Crystal	Symmetry	Functional	Mean energy of the F centre's absorption band by EOM-CCSD [eV]	Photon energy of the lowest part of the F centre's band by EOM-CCSD [eV]	Splitting of the F centre's band by EOM-CCSD [eV]
sodalite-type Ca4Al6O12Te	-	EOM-CCSD	2.62	2.62	0.00
B3 MgS	-	EOM-CCSD	3.24	3.236	0.00
ordered Sr0.5Ca0.5S	P4/mmm, #123	EOM-CCSD	3.13	2.94	0.56